First-principles data

NaCoH4 (Cmcm) was studied in r2SCAN, where its computed E_gap equals 0.68 eV.